Computed values

With HSE12s, we obtain for a (10-11) slab of Mg8Ag6Sn (thickness: approx. 13 Å, indexing: ordered cell, substitution: Zn for outermost Ag) a density of states within about 0.2 eV of the Fermi level of 0.374 states/eV per atom.

Calculations on the (101) surface of TaMoN (P4/nmm) (11.4 Å film) with DFT-HSE06 yield a calculated band gap of 0.00 eV.

Calculations on the FrAuSe (100) surface (Cmcm) (3.6 Å thick film) with sX-LDA yield an ionization potential of 4.37 eV.

Calculations on PtIn4Ga (P4/mmm) with DFT-PBEsol yield a bulk modulus of 68 GPa.

With DFT-HSE06, we obtain for the MnB4 (010) surface (Pnnm) (16.0 Å thick film) a calculated band gap of 0.00 eV.

Calculations on VFe4Au (F-43m) with PBEsol+DMFT yield a largest lasting moment of a d shell in the paramagnet of 1.218 μB and a largest instantaneous moment of a d shell of 2.100 μB.

Calculations on HfS2 (R-3m) with optB88-vdW yield a hole mass (harmonic mean over directions) of 0.734 m_e.

Calculations on HfTi2Zn3 (P4/mmm) with PBEsol+DMFT yield a largest lasting moment of a d shell in the paramagnet of 0.175 μB, a largest instantaneous moment of a d shell of 1.739 μB and a mass enhancement of the quasiparticles of 1.183.

With DFT-HSE06, we obtain for a neutral Pd-site vacancy (V(Pd)) (site 3 of 5) in CrPd14Te (P4/mmm) (32 atoms per supercell, pure elements as reference) (remark: doubtful: it includes the strain energy of another functional's geometry) a defect formation energy of 1.50 eV.

With rVV10, we obtain for a two-dimensional structure of Ca2CdI6 (C2/m) (1L nanosheet) an ionization potential of 6.64 eV.

Calculations on the CaCo4Sn6 (001) surface (I-42m) (4.6 Å thick film) with PET-OMat-S (machine-learned potential) yield a surface energy of 1.02 J/m².

With BEEF-vdW, we obtain for Sn2GeCl8 (P21/c) (remark: doubtful: it includes the strain energy of another functional's geometry) an energy of formation of -0.96 eV per atom.